Relaxed structures from a DFT study of an O vacancy near the interface of Al2O3 on As-terminated In0.5Ga0.5As(001)

They can include metastable forms and reference structures, such as a clean host or a free molecule. Learned potentials proposed many of the starting structures, and made any amorphous part.

A periodic cell (Al58As56Ga24H4In24O80, charge -1, net moment 1 μB), relaxed in HSE06:
246
Lattice="11.849 0 0 0 11.7451 0 -0.5169 -0.4714 31.2563" pbc="T T T"
As 0.932 0.744 0.249
As 7.987 2.075 0.196
As 4.197 4.762 0.239
As 8.132 7.747 0.28
As 10.731 4.926 0.434
H 5.298 5.801 0.385
As 0.739 6.586 0.518
As 9.62 9.695 0.645
As 3.485 9.369 0.663
In 0.005 2.806 1.555
In 5.827 8.761 1.554
Ga 2.694 11.514 1.603
Ga 8.56 0.041 1.713
In 5.778 2.991 1.662
Ga 2.683 5.781 1.917
Ga 9.046 5.987 1.883
In 11.727 8.673 1.903
As 4.166 1.357 3.003
As 10.126 1.432 3.09
As 7.436 4.45 3.112
As 4.243 7.25 3.199
As 7.292 10.225 3.196
As 1.462 4.169 3.292
As 1.439 10.19 3.313
As 10.187 7.337 3.528
In 5.708 -0.026 4.635
Ga 8.744 2.874 4.576
In 11.636 -0.056 4.662
Ga 2.902 2.78 4.668
In 5.778 5.772 4.691
Ga 2.857 8.699 4.685
In -0.076 5.695 4.779
Ga 8.697 8.816 4.765
As 1.467 1.361 6.125
As 7.365 1.42 6.079
As 4.182 10.217 6.146
As 4.226 4.264 6.155
As 10.076 4.284 6.158
As 1.499 7.244 6.169
As 7.333 7.291 6.163
As 10.092 10.249 6.196
Ga 2.813 -0.087 7.625
Ga 8.722 -0.02 7.602
In -0.119 2.844 7.604
In 5.818 2.842 7.644
Ga 2.852 5.765 7.599
Ga 8.728 5.818 7.6
In 11.717 8.728 7.61
In 5.771 8.769 7.65
As 4.197 1.382 9.095
As 10.114 1.4 9.069
As 1.46 4.341 9.066
As 7.375 4.364 9.094
As 4.186 7.244 9.068
As 10.099 7.277 9.076
As 1.45 10.201 9.093
As 7.383 10.254 9.085
Ga 2.83 2.881 10.534
Ga 8.774 2.896 10.52
In -0.163 5.79 10.537
Ga 2.817 8.696 10.534
In -0.146 -0.061 10.555
In 5.815 -0.042 10.597
In 5.756 5.811 10.583
Ga 8.751 8.785 10.556
As 1.426 1.463 11.989
As 7.416 1.49 12.023
As 10.147 4.286 12.027
As 1.401 7.268 12.001
As 7.364 7.304 11.999
As 4.235 10.141 11.961
As 4.177 4.319 12.057
As 10.132 10.239 12.05
Ga 2.848 -0.075 13.289
Ga 8.735 5.787 13.388
Ga 8.82 0.069 13.492
Ga 2.716 5.764 13.467
In -0.131 8.753 13.54
In -0.124 2.869 13.61
In 5.842 2.922 13.572
In 5.819 8.757 13.56
As 4.172 1.328 14.784
As 1.486 10.363 14.831
As 10.023 7.227 14.879
As 4.057 7.258 14.861
As 7.451 10.371 14.889
As 7.399 4.501 15.021
As 1.421 4.355 15.12
As 10.186 1.418 15.163
Ga 8.849 8.896 16.312
Ga 2.908 8.95 16.263
In 5.665 -0.095 16.376
Ga 2.856 2.673 16.397
Ga 8.745 3.01 16.49
In 5.596 5.886 16.45
In 11.56 5.862 16.5
In 0.03 -0.094 16.661
As 0.808 8.059 17.472
As 6.644 8.074 17.492
As 4.719 3.704 17.575
H 8.447 0.397 17.746
As 7.342 1.44 17.775
As 4.734 9.682 17.842
As 2.205 0.78 17.88
As 10.725 9.571 17.908
As 10.047 4.529 18.241
H 1.148 7.781 18.922
Al 3.169 3.921 19.329
O 1.5 4.499 19.732
O 9.563 -0.28 19.759
Al -0.111 3.658 19.842
O 6.874 5.916 19.782
O -0.061 1.878 19.949
Al 6.903 7.847 19.898
Al 8.626 5.715 19.95
Al 7.405 1.748 20.237
O 6.898 9.609 20.218
O 4.483 0.355 20.321
Al 1.533 1.019 20.262
O 8.763 7.486 20.382
Al 10.362 1.003 20.534
O 9.094 2.304 20.501
O 3.848 5.177 20.504
Al 8.287 10.655 20.535
Al 4.362 2.01 20.64
Al 5.581 10.829 20.646
O 6.027 2.788 20.688
Al 5.481 5.736 20.844
O 7.088 0.155 20.959
Al 2.172 5.678 21.075
O 5.458 7.501 21.083
O 0.906 -0.313 21.192
O 11.112 3.815 21.536
O 2.654 7.399 21.453
O 8.703 4.958 21.571
O 0.453 6.261 21.598
Al 9.798 8.208 21.676
O -0.343 8.745 21.894
O 9.12 9.845 21.877
Al 9.283 3.319 21.966
Al 4.137 8.271 22.019
O 4.69 10.01 22.026
O 10.387 0.75 22.333
Al 2.445 2.759 22.41
Al 6.059 3.291 22.429
O 1.922 4.461 22.439
O 6.203 5.105 22.377
Al 1.094 7.734 22.39
Al 0.569 10.274 22.381
O 4.277 2.606 22.468
O 7.718 2.535 22.596
Al 0.172 4.871 22.613
Al 7.859 5.876 22.897
O 9.237 7.119 22.98
O 1.886 9.316 23.032
Al 9.68 10.842 23.214
Al 11.216 1.817 23.487
O 1.102 2.222 23.566
O 10.014 3.093 23.625
Al 4.744 10.962 23.59
O 5.824 0.733 23.722
O 4.1 7.699 23.732
O 11.361 10.716 23.814
O 8.382 -0.039 23.983
Al 7.418 1.445 23.96
O 3.477 0.485 24.137
O 1.276 7.188 24.09
O 7.057 7.077 24.205
O 6.042 3.131 24.277
O -0.397 5.126 24.303
Al 4.568 1.936 24.416
O 8.241 4.869 24.371
O 6.079 10.003 24.403
O 9.008 9.393 24.532
Al 8.776 7.673 24.615
Al 2.561 8.509 24.555
O 3.239 3.256 24.754
Al 5.387 7.171 24.795
Al 9.9 4.363 24.881
O 3.706 9.937 24.855
Al 7.676 10.407 24.986
Al 6.639 4.57 25.093
O 11.217 1.379 25.204
Al 1.671 2.483 25.268
O 5.122 5.473 25.29
Al 0.84 5.984 25.327
Al -0.286 -0.364 25.44
Al 2.95 -0.338 25.672
O 7.938 1.661 25.717
Al 3.641 4.59 25.854
O 9.58 6.894 25.923
O 1.257 10.737 25.941
O 2.491 5.853 25.983
Al 5.268 9.818 26.009
O 2.402 1.257 26.318
O 4.955 1.885 26.263
O 0.935 3.656 26.289
O 5.292 8.057 26.335
O 2.176 8.411 26.309
Al 9.687 1.594 26.392
O 9.815 3.495 26.393
O 10.159 -0.242 26.524
O 7.066 10.211 26.621
Al 6.592 2.253 26.707
O 6.785 4.029 26.736
O 0.307 6.615 26.904
O 4.341 11.057 26.895
Al 10.601 7.432 27.229
O 11.14 9.121 27.331
Al 1.1 9.512 27.352
Al 3.521 1.982 27.533
O 3.523 3.802 27.485
Al 2.127 6.954 27.472
Al 1.067 3.585 28.027
Al 10.573 10.685 28.038
Al 5.185 7.556 28.063
O 9.429 1.84 28.215
Al 9.66 3.634 28.19
Al 6.737 4.762 28.34
O 3.801 6.473 28.274
Al 7.645 9.97 28.291
O 6.933 1.96 28.38
O 6.561 6.5 28.437
O 8.338 8.405 28.397
O 0.417 11.051 28.406
O 1.842 2.07 28.639
Al 4.728 11.173 28.649
O 11.3 4.012 28.698
O 1.776 8.402 28.658
O 8.443 4.822 28.753
O 1.649 5.181 28.772
O 10.307 6.667 28.823
O 4.686 9.096 28.798
O 9.027 11.018 28.819
O 4.456 1.283 28.906
Al 3.575 4.834 28.999
O 6.508 11.129 29.021
Al 8.077 0.789 29.133
Al 8.409 6.791 29.089
O 5.431 4.011 29.236
O 2.953 10.992 29.197
Al 1.523 0.401 29.346
Al -0.154 5.621 29.407
Al 3.048 9.231 29.59
Al 5.712 2.272 29.656
H 9.532 9.399 30.474

A periodic cell (Al58As56Ga24H4In24O80, charge -2), relaxed in HSE06:
246
Lattice="11.849 0 0 0 11.7451 0 -0.5169 -0.4714 31.2563" pbc="T T T"
As 7.981 2.076 0.187
As 0.93 0.752 0.261
As 4.214 4.786 0.257
As 8.134 7.758 0.279
As 10.768 4.97 0.441
H 5.316 5.824 0.389
As 0.773 6.633 0.523
As 9.626 9.706 0.643
As 3.488 9.384 0.673
In 0.023 2.83 1.551
In 5.837 8.78 1.552
Ga 2.705 11.535 1.605
Ga 8.569 0.059 1.705
In 5.795 3.011 1.658
Ga 2.702 5.812 1.927
Ga 9.059 6.014 1.882
In 11.738 8.703 1.909
As 4.183 1.381 3.001
As 10.138 1.457 3.081
As 7.455 4.471 3.108
As 4.262 7.277 3.206
As 7.304 10.246 3.192
As 1.479 4.194 3.291
As 1.454 10.216 3.319
As 10.201 7.36 3.53
In 5.724 -0.001 4.635
Ga 8.762 2.897 4.574
In 11.651 -0.022 4.66
Ga 2.92 2.805 4.666
In 5.802 5.798 4.69
Ga 2.874 8.727 4.689
In -0.059 5.718 4.781
Ga 8.712 8.843 4.764
As 1.484 1.39 6.122
As 7.383 1.446 6.075
As 4.247 4.29 6.148
As 4.2 10.244 6.147
As 10.093 4.307 6.157
As 1.517 7.269 6.167
As 7.351 7.319 6.162
As 10.109 10.277 6.189
Ga 2.831 -0.057 7.625
Ga 8.742 0.007 7.6
In -0.1 2.872 7.608
In 5.838 2.873 7.643
Ga 2.875 5.791 7.596
Ga 8.746 5.845 7.6
In -0.113 8.759 7.607
In 5.79 8.797 7.653
As 4.215 1.415 9.087
As 10.133 1.425 9.065
As 1.484 4.37 9.058
As 7.394 4.393 9.092
As 4.206 7.27 9.065
As 10.118 7.306 9.067
As 1.468 10.232 9.088
As 7.404 10.285 9.08
Ga 2.851 2.912 10.537
Ga 8.795 2.923 10.522
In -0.138 5.821 10.529
Ga 2.837 8.727 10.53
In -0.125 -0.032 10.561
In 5.84 -0.001 10.592
In 5.776 5.839 10.59
Ga 8.773 8.814 10.555
As 4.256 10.181 11.939
As 1.446 1.495 11.987
As 7.437 1.523 12.023
As 10.184 4.31 12.011
As 1.415 7.303 11.99
As 7.394 7.331 11.992
As 10.15 10.267 12.049
As 4.198 4.344 12.058
Ga 2.874 -0.043 13.287
Ga 8.774 5.807 13.379
Ga 8.845 0.104 13.5
Ga 2.725 5.794 13.461
In -0.11 8.785 13.548
In 5.852 8.807 13.538
In -0.101 2.9 13.623
In 5.865 2.952 13.591
As 4.186 1.359 14.785
As 4.069 7.326 14.802
As 1.5 10.407 14.823
As 10.045 7.253 14.877
As 7.47 10.406 14.887
As 7.436 4.538 15.002
As 1.45 4.385 15.121
As 10.21 1.444 15.17
Ga 2.927 8.987 16.241
Ga 8.864 8.924 16.314
In 5.674 -0.061 16.383
Ga 2.91 2.717 16.432
In 5.591 5.937 16.377
Ga 8.759 3.039 16.497
In -0.271 5.878 16.506
In 0.082 -0.048 16.691
As 4.762 3.815 17.532
As 0.834 8.083 17.453
As 6.663 8.09 17.476
H 8.458 0.412 17.726
As 7.355 1.459 17.775
As 4.748 9.697 17.822
As 2.229 0.833 17.931
As 10.751 9.596 17.898
As 10.069 4.532 18.242
H 1.186 7.814 18.901
Al 3.227 3.851 19.349
O 1.519 4.456 19.72
O 9.543 11.426 19.747
Al -0.083 3.613 19.837
O 6.877 5.911 19.774
O -0.1 1.838 19.895
Al 8.626 5.7 19.946
Al 6.898 7.83 19.891
O 6.885 9.589 20.224
O 4.52 0.338 20.309
Al 7.41 1.719 20.253
Al 1.479 0.991 20.363
O 8.76 7.472 20.382
Al 10.371 0.944 20.531
Al 4.364 2.015 20.548
O 9.096 2.26 20.501
O 3.857 5.203 20.483
Al 8.28 10.623 20.539
O 6.051 2.773 20.683
Al 5.588 10.818 20.676
Al 5.481 5.72 20.834
O 7.102 0.127 20.989
Al 2.186 5.623 21.066
O 5.466 7.488 21.091
O 0.713 11.342 21.12
O 11.113 3.764 21.528
O 2.649 7.369 21.468
O 8.702 4.933 21.562
O 0.468 6.201 21.612
Al 9.777 8.176 21.693
O 11.483 8.668 21.912
O 9.114 9.822 21.887
Al 9.278 3.287 21.952
Al 4.133 8.242 22.019
O 4.673 9.99 22.036
O 10.351 0.737 22.349
Al 2.383 2.625 22.295
Al 6.028 3.26 22.416
O 1.935 4.373 22.409
O 6.197 5.082 22.374
Al 1.089 7.677 22.4
Al 0.512 10.212 22.368
O 4.259 2.561 22.477
O 7.706 2.513 22.6
Al 0.199 4.796 22.61
Al 7.847 5.841 22.889
O 9.21 7.089 22.988
O 1.849 9.291 23.034
Al 9.66 10.857 23.199
Al 11.197 1.81 23.491
O 1.072 2.221 23.613
O 9.998 3.087 23.617
Al 4.717 10.95 23.595
O 5.804 0.707 23.736
O 4.089 7.691 23.742
O 11.327 10.675 23.814
O 8.352 -0.07 23.992
Al 7.395 1.423 23.956
O 3.451 0.474 24.143
O 1.282 7.15 24.108
O 7.039 7.048 24.222
O 6.033 3.114 24.278
O -0.388 5.091 24.3
Al 4.538 1.939 24.379
O 8.234 4.854 24.373
O 6.047 9.973 24.41
Al 8.755 7.636 24.626
Al 2.541 8.494 24.551
O 8.976 9.354 24.557
O 3.255 3.264 24.802
Al 5.374 7.162 24.804
Al 9.894 4.348 24.87
O 3.674 9.929 24.861
Al 7.649 10.372 24.988
Al 6.629 4.557 25.084
O 11.137 1.344 25.195
Al 1.692 2.507 25.267
O 5.121 5.468 25.31
Al 0.847 5.929 25.339
Al -0.327 11.358 25.432
Al 2.918 -0.338 25.671
O 7.918 1.642 25.714
Al 3.653 4.589 25.884
O 9.575 6.858 25.932
O 2.501 5.852 26.01
Al 5.233 9.807 26.012
O 1.222 10.74 25.952
O 2.377 1.256 26.325
O 4.936 1.863 26.261
O 0.931 3.668 26.295
O 5.262 8.046 26.349
O 2.153 8.417 26.31
Al 9.659 1.568 26.379
O 9.798 3.478 26.384
O 10.131 -0.277 26.537
O 7.032 10.203 26.628
Al 6.57 2.239 26.691
O 6.77 4.014 26.734
O 0.311 6.589 26.913
O 4.307 11.043 26.904
Al 10.606 7.401 27.227
O 11.126 9.094 27.344
Al 1.079 9.512 27.356
Al 3.518 1.972 27.522
O 3.52 3.793 27.512
Al 2.12 6.971 27.462
Al 1.044 3.563 28.037
Al 10.549 10.658 28.045
Al 5.166 7.543 28.073
O 9.407 1.823 28.208
Al 9.636 3.617 28.169
Al 6.719 4.744 28.338
O 3.772 6.47 28.299
Al 7.617 9.96 28.292
O 6.913 1.942 28.367
O 6.541 6.483 28.443
O 8.306 8.395 28.408
O 0.39 11.03 28.426
O 1.817 2.052 28.646
O 11.27 3.989 28.695
O 1.763 8.401 28.662
Al 4.707 11.167 28.651
O 8.427 4.807 28.753
O 1.627 5.13 28.821
O 10.293 6.65 28.826
O 4.671 9.084 28.811
O 9.005 11.002 28.829
O 4.436 1.274 28.911
Al 3.534 4.828 29.017
O 6.486 11.122 29.03
Al 8.061 0.779 29.119
Al 8.395 6.776 29.08
O 2.934 10.984 29.208
Al 1.503 0.39 29.345
O 5.428 3.995 29.253
Al -0.183 5.588 29.429
Al 5.702 2.258 29.644
Al 3.033 9.225 29.595
H 9.544 9.4 30.473

A periodic cell (Al58As56Ga24H4In24O80, charge -2), relaxed in HSE06:
246
Lattice="11.849 0 0 0 11.7451 0 -0.5169 -0.4714 31.2563" pbc="T T T"
As 7.976 2.085 0.174
As 0.935 0.772 0.272
As 4.227 4.802 0.269
As 8.141 7.778 0.279
As 10.831 5.034 0.443
H 5.329 5.844 0.363
As 0.832 6.704 0.514
As 9.64 9.725 0.64
As 3.509 9.423 0.692
In 0.053 2.869 1.541
In 5.86 8.807 1.555
Ga 2.725 11.576 1.611
Ga 8.583 0.087 1.694
In 5.817 3.046 1.66
Ga 2.729 5.857 1.932
Ga 9.082 6.057 1.874
In 11.763 8.746 1.912
As 4.203 1.421 3.006
As 10.153 1.499 3.065
As 7.484 4.508 3.102
As 4.287 7.317 3.213
As 7.322 10.282 3.191
As 1.498 4.237 3.288
As 1.473 10.261 3.326
As 10.225 7.397 3.527
In 5.746 0.038 4.634
Ga 8.786 2.936 4.569
In 11.666 0.03 4.653
Ga 2.939 2.851 4.664
In 5.83 5.837 4.687
Ga 2.896 8.77 4.69
In -0.036 5.759 4.78
Ga 8.733 8.884 4.758
As 1.496 1.445 6.118
As 7.402 1.49 6.072
As 4.265 4.339 6.145
As 4.22 10.289 6.148
As 10.112 4.35 6.154
As 1.537 7.314 6.166
As 7.371 7.365 6.159
As 10.126 10.327 6.182
Ga 2.845 -0.002 7.611
Ga 8.761 0.054 7.598
In -0.081 2.926 7.614
In 5.857 2.92 7.636
Ga 2.896 5.842 7.597
Ga 8.767 5.894 7.593
In -0.094 8.811 7.597
In 5.812 8.843 7.653
As 4.223 1.47 9.074
As 10.152 1.474 9.067
As 1.5 4.432 9.066
As 7.412 4.444 9.08
As 4.224 7.321 9.068
As 10.136 7.361 9.056
As 1.483 10.291 9.074
As 7.422 10.335 9.082
Ga 2.868 2.966 10.534
Ga 8.811 2.981 10.512
In -0.12 5.896 10.533
Ga 2.852 8.796 10.517
In -0.104 0.018 10.561
In 5.841 0.051 10.574
In 5.798 5.884 10.585
Ga 8.799 8.866 10.551
As 4.265 10.242 11.94
As 1.465 1.548 11.987
As 7.429 1.584 11.995
As 10.198 4.375 11.998
As 1.418 7.409 11.989
As 7.416 7.382 11.981
As 4.212 4.4 12.055
As 10.175 10.318 12.053
Ga 2.89 0.018 13.297
Ga 2.734 5.884 13.418
Ga 8.795 5.869 13.378
Ga 8.838 0.165 13.453
In 5.869 8.856 13.519
In -0.086 2.967 13.607
In 5.878 3.004 13.592
In -0.085 8.874 13.603
As 4.225 1.387 14.804
As 4.092 7.382 14.787
As 10.079 7.293 14.898
As 7.505 10.437 14.859
As 1.544 10.504 14.896
As 7.447 4.597 14.988
As 10.171 1.514 15.098
As 1.473 4.49 15.057
Ga 2.97 2.878 16.322
Ga 2.956 9 16.258
Ga 8.902 8.978 16.314
In 5.745 -0.045 16.37
In 5.611 5.99 16.367
Ga 8.771 3.107 16.488
In -0.259 5.886 16.543
In 0 0.073 16.653
As 4.782 3.889 17.545
As 0.854 8.12 17.452
As 6.706 8.121 17.489
H 8.493 0.467 17.723
As 7.376 1.501 17.758
As 4.804 9.711 17.828
As 10.794 9.666 17.899
As 1.555 1.743 17.964
As 10.094 4.481 18.243
H 1.214 7.894 18.904
Al 3.203 3.875 19.343
Al 0.044 3.419 19.705
O 1.529 4.507 19.747
O 6.867 5.894 19.779
O 9.463 11.338 19.765
Al 8.626 5.675 19.931
Al 6.883 7.795 19.914
O -0.146 1.662 20.125
Al 7.357 1.683 20.24
O 4.436 0.315 20.257
O 6.825 9.541 20.263
O 8.759 7.445 20.378
Al 1.485 0.912 20.472
Al 4.321 2 20.522
O 9.047 2.194 20.493
O 3.854 5.18 20.523
Al 10.252 0.857 20.578
Al 8.204 10.568 20.594
Al 5.503 10.784 20.639
O 6.015 2.743 20.675
Al 5.476 5.689 20.852
O 7.019 0.095 20.967
Al 2.169 5.609 21.092
O 5.453 7.452 21.116
O 0.905 11.191 21.184
O 11.107 3.73 21.427
O 8.696 4.903 21.545
O 2.629 7.344 21.502
O 0.446 6.182 21.638
Al 9.768 8.131 21.704
Al 9.297 3.264 21.896
O 9.069 9.759 21.916
Al 4.114 8.204 22.045
O 11.463 8.629 21.969
O 4.625 9.965 22.034
Al 2.39 2.614 22.313
O 10.336 0.601 22.371
Al 6.02 3.219 22.414
O 1.909 4.338 22.422
O 6.201 5.04 22.381
Al 0.523 10.141 22.439
O 4.25 2.525 22.48
Al 1.069 7.619 22.464
O 7.698 2.479 22.588
Al 0.155 4.736 22.557
Al 7.848 5.792 22.888
O 9.193 7.047 22.997
O 1.831 9.21 23.118
Al 9.64 10.747 23.257
Al 11.192 1.718 23.469
O 1.065 2.155 23.598
O 10.012 3.015 23.557
Al 4.698 10.907 23.602
O 5.793 0.664 23.742
O 4.089 7.647 23.766
Al 7.389 1.383 23.943
O 11.321 10.61 23.866
O 8.331 -0.118 23.997
O 3.441 0.433 24.152
O 7.037 6.986 24.248
O 1.285 7.059 24.156
O 6.026 3.076 24.28
O 11.439 5.024 24.273
Al 4.53 1.9 24.38
O 8.243 4.793 24.358
O 6.026 9.922 24.413
Al 8.743 7.595 24.637
Al 2.536 8.415 24.598
O 8.954 9.32 24.565
O 3.242 3.233 24.793
Al 9.897 4.259 24.825
Al 5.372 7.12 24.825
O 3.659 9.885 24.884
Al 7.618 10.339 24.997
Al 6.633 4.524 25.075
O 11.134 1.305 25.194
Al 1.675 2.479 25.25
O 5.12 5.423 25.318
Al 0.847 5.797 25.364
Al -0.326 11.323 25.463
Al 2.905 -0.374 25.681
O 7.911 1.606 25.705
Al 3.653 4.549 25.887
O 2.515 5.819 26.039
O 9.549 6.848 25.958
Al 5.208 9.77 26.021
O 1.219 10.712 25.994
O 2.357 1.237 26.316
O 4.919 1.841 26.263
O 0.932 3.691 26.257
Al 9.646 1.524 26.375
O 9.799 3.427 26.358
O 5.255 8.01 26.365
O 2.146 8.382 26.351
O 10.12 -0.31 26.549
O 7.006 10.181 26.637
Al 6.56 2.209 26.675
O 6.778 3.983 26.728
O 0.305 6.525 26.92
O 4.296 11.023 26.91
Al 10.616 7.359 27.226
O 11.12 9.058 27.356
Al 1.071 9.478 27.387
Al 3.499 1.94 27.519
O 3.498 3.758 27.518
Al 2.103 6.927 27.483
Al 1.039 3.555 28.017
Al 9.626 3.592 28.141
Al 5.156 7.513 28.089
Al 10.526 10.616 28.056
O 9.392 1.801 28.201
Al 6.716 4.713 28.333
O 3.764 6.441 28.326
Al 7.585 9.944 28.305
O 6.895 1.905 28.352
O 8.274 8.385 28.429
O 6.536 6.452 28.453
O 0.359 10.998 28.454
O 1.785 2.028 28.625
O 11.258 3.967 28.665
O 8.425 4.775 28.748
O 1.742 8.362 28.695
Al 4.686 11.141 28.657
O 1.617 5.097 28.834
O 10.277 6.631 28.832
O 4.653 9.057 28.818
O 8.981 10.984 28.832
O 4.41 1.249 28.917
Al 3.526 4.797 29.024
O 6.458 11.1 29.047
Al 8.055 0.768 29.116
Al 8.384 6.76 29.073
O 5.42 3.964 29.243
O 2.905 10.956 29.196
Al 1.48 0.371 29.341
Al -0.219 5.55 29.451
Al 5.691 2.227 29.632
Al 3.017 9.2 29.604
H 9.561 9.411 30.47

A periodic cell (Al58As56Ga24H4In24O80, charge +2), relaxed in HSE06:
246
Lattice="11.849 0 0 0 11.7451 0 -0.5169 -0.4714 31.2563" pbc="T T T"
As 7.949 2.083 0.184
As 4.142 4.729 0.196
As 0.584 6.537 0.224
As 8.287 7.814 0.207
As 0.891 0.697 0.282
As 10.624 4.834 0.302
H 5.218 5.787 0.379
As 9.711 9.802 0.595
As 3.739 9.531 0.919
In 6.194 8.886 1.422
In -0.021 2.833 1.528
In 5.713 2.976 1.586
Ga 8.583 0.101 1.714
Ga 2.457 5.792 1.657
Ga 9.096 5.962 1.835
In 11.75 8.597 1.773
Ga 2.564 11.638 1.827
As 3.865 7.656 2.61
As 4.158 1.41 3.035
As 7.397 4.475 2.983
As 10.091 1.526 3.07
As 1.428 4.246 3.226
As 7.364 10.309 3.238
As 1.268 10.209 3.314
As 10.192 7.361 3.46
Ga 2.871 2.871 4.617
Ga 8.7 2.938 4.568
Ga 2.743 8.792 4.629
In 5.688 0.004 4.651
In 11.554 0.06 4.673
In 5.973 5.767 4.721
Ga 8.772 8.871 4.744
In 11.745 5.729 4.758
As 4.193 4.411 6.046
As 1.461 1.432 6.074
As 7.34 1.473 6.054
As 10.046 4.328 6.132
As 1.483 7.282 6.119
As 7.357 7.409 6.146
As 4.139 10.232 6.092
As 10.097 10.306 6.205
Ga 2.791 -0.04 7.584
Ga 8.694 0.025 7.6
In 5.79 2.935 7.586
In 11.705 2.879 7.585
Ga 2.831 5.847 7.591
Ga 8.721 5.853 7.601
In -0.121 8.775 7.602
In 5.725 8.825 7.644
As 4.18 1.445 9.024
As 10.101 1.432 9.048
As 1.45 4.379 9.018
As 10.093 7.322 9.044
As 7.353 4.405 9.068
As 4.179 7.28 9.059
As 1.452 10.249 9.069
As 7.358 10.293 9.059
In -0.163 -0.038 10.542
Ga 2.815 2.917 10.504
Ga 8.754 2.92 10.502
In 11.668 5.81 10.509
Ga 2.806 8.735 10.524
Ga 8.729 8.812 10.537
In 5.787 0.009 10.558
In 5.741 5.835 10.583
As 4.233 10.173 11.931
As 1.419 1.488 11.954
As 7.396 1.509 11.996
As 4.168 4.331 12.04
As 10.126 4.312 11.999
As 1.398 7.271 11.962
As 7.356 7.323 11.982
As 10.118 10.249 12.024
Ga 2.836 -0.056 13.258
Ga 8.713 5.797 13.385
Ga 8.791 0.067 13.461
Ga 2.709 5.778 13.454
In -0.16 8.722 13.497
In 5.798 8.761 13.543
In -0.133 2.892 13.571
In 5.836 2.933 13.562
As 4.172 1.325 14.764
As 1.485 10.317 14.753
As 10.017 7.209 14.879
As 4.054 7.255 14.864
As 7.448 10.349 14.872
As 7.378 4.513 15.027
As 10.161 1.438 15.103
As 1.413 4.354 15.1
In 5.663 -0.12 16.341
Ga 8.821 8.862 16.308
Ga 2.895 8.953 16.262
Ga 2.859 2.682 16.365
In -0.046 -0.164 16.503
Ga 8.744 3.019 16.469
In 5.549 5.854 16.482
In 11.569 5.854 16.505
As 6.63 8.036 17.529
As 0.799 8.066 17.463
As 4.655 3.68 17.638
H 8.448 0.398 17.715
As 2.208 0.607 17.654
As 7.337 1.439 17.729
As 10.708 9.57 17.873
As 4.743 9.679 17.854
As 10.09 4.512 18.279
H 1.137 7.807 18.916
Al 3.16 3.852 19.463
O 1.505 4.489 19.846
O 6.918 5.866 19.848
O 9.538 11.432 19.77
Al 1.431 0.745 19.896
O -0.029 1.834 19.879
Al -0.081 3.637 19.905
Al 6.909 7.792 19.945
Al 8.681 5.687 19.985
Al 7.385 1.72 20.169
O 6.875 9.549 20.258
O 4.399 0.312 20.417
Al 10.324 1.035 20.413
O 8.772 7.462 20.437
O 9.071 2.305 20.499
Al 8.245 10.614 20.522
O 3.861 5.174 20.555
Al 5.526 10.773 20.614
Al 4.349 1.973 20.713
O 6.035 2.731 20.742
O 7.048 0.127 20.892
Al 5.508 5.681 20.885
Al 2.18 5.751 21.068
O 5.461 7.438 21.151
O 0.977 11.415 21.167
O 2.597 7.451 21.452
O 8.818 4.868 21.589
O 11.243 3.641 21.674
O 0.402 6.218 21.651
Al 9.734 8.21 21.768
O 11.467 8.717 21.881
O 9.085 9.876 21.925
Al 9.32 3.212 22.048
Al 4.118 8.228 22.049
O 4.67 9.957 22.032
O 10.469 0.82 22.222
Al 0.57 10.231 22.331
O 6.266 5.02 22.407
Al 1.029 7.71 22.435
O 4.354 2.58 22.548
Al 6.142 3.208 22.489
O 2.106 4.793 22.608
O 7.777 2.441 22.67
Al 0.278 4.83 22.709
Al 7.926 5.715 22.888
Al 2.792 3.267 22.969
O 9.062 7.111 23.036
Al 9.758 11.08 23.01
O 1.855 9.303 23.059
Al 11.458 1.924 23.248
O 1.268 2.508 23.323
Al 4.753 10.898 23.585
O 10.088 2.943 23.723
O 11.302 10.647 23.733
O 5.884 0.665 23.779
O 4.027 7.645 23.77
O 8.46 -0.132 24.027
Al 7.479 1.36 24.031
O 3.523 0.43 24.178
O 1.127 7.266 24.186
O 6.077 3.12 24.352
O 8.322 4.729 24.35
O -0.371 5.065 24.381
O 6.069 9.895 24.372
Al 4.643 1.843 24.479
O 6.958 6.705 24.503
Al 2.498 8.511 24.596
O 3.214 3.187 24.738
O 0.044 1.249 24.849
Al 8.683 7.449 24.759
Al 9.942 4.253 24.944
Al 5.247 7.078 24.891
O 8.912 9.127 24.855
O 3.712 9.883 24.884
Al 7.679 10.27 24.944
Al 6.62 4.71 25.061
Al 1.514 2.249 25.253
O 4.948 5.385 25.336
Al -0.161 11.348 25.307
Al 0.691 6.089 25.439
Al 2.969 11.336 25.706
O 7.915 1.6 25.786
Al 3.497 4.52 25.901
O 1.291 10.601 25.92
O 2.34 5.784 26.025
O 9.659 6.669 25.956
Al 5.266 9.784 26.006
O 2.426 1.161 26.35
O 4.94 1.829 26.291
O 0.961 3.473 26.331
O 5.253 8.035 26.394
O 2.178 8.314 26.379
O 10.398 0.041 26.484
O 9.841 3.387 26.479
Al 9.517 1.617 26.61
O 7.008 10.248 26.589
Al 6.556 2.318 26.675
O 6.786 4.086 26.711
O 4.299 10.936 26.989
O 0.224 6.601 27.161
Al 10.32 7.595 27.303
O 11.124 9.189 27.288
Al 1.108 9.438 27.38
O 3.506 3.708 27.5
Al 2.165 6.874 27.537
Al 3.514 1.892 27.555
Al 10.674 10.8 27.966
Al 1.103 3.491 28.052
Al 5.176 7.531 28.107
O 8.502 8.339 28.124
Al 7.722 9.923 28.164
O 6.893 1.911 28.337
Al 9.677 3.638 28.322
Al 6.73 4.773 28.325
O 3.837 6.409 28.275
O 9.376 1.851 28.391
O 0.522 10.998 28.433
O 6.582 6.524 28.474
O 1.875 1.987 28.707
O 11.342 4.053 28.661
O 1.726 5.145 28.705
O 1.79 8.339 28.746
O 9.06 11.026 28.651
Al 4.752 11.077 28.728
O 8.422 4.827 28.761
O 10.221 6.697 28.845
O 4.46 1.196 28.933
Al 3.604 4.763 28.984
Al -0.072 5.779 28.958
Al 8.401 6.771 29.047
O 4.686 9.003 28.959
O 6.572 11.014 29.04
Al 7.991 0.714 29.144
O 5.432 3.992 29.211
Al 1.588 0.334 29.436
O 3.022 10.893 29.454
Al 5.701 2.248 29.622
Al 3.048 9.116 29.705
H 9.578 9.54 30.414
